Hf6PtAl2 (P-62m), +1.6% uniaxial strain along [1-100] by rev-vdW-DF2 => density of states within about 0.2 eV of the Fermi level 0.880 states/eV per atom
C10H6O6 (C2/c), at 4.5 GPa by r²SCAN+rVV10 => computed smallest direct gap 2.226 eV
CsCdAlP2 (C2/m) by DFT (LDA) (remark: doubtful: it includes the strain energy of another functional's geometry) => energy of formation -0.40 eV per atom
As2PTe3 (Cm) by r²SCAN+D3(BJ) => energy of formation 0.10 eV per atom
sodium hexafluorotantalate (NaTaF6) (Fm-3m), +2% biaxial strain in the (111) plane by DFT-HSE06 => volume 18.8 Å³ per atom
ZnGaAlS4 (I-4), at 2 GPa by GLLB-SC => computed smallest direct gap 4.951 eV
Rb4AuI2Cl (P-1) by DFT-r2SCAN => energy relative to the P2/m order 8.415 meV/atom
Cs3SO4H (P-43m), +1% uniaxial strain along [111] by TASK => mean electron mass 0.62 electron masses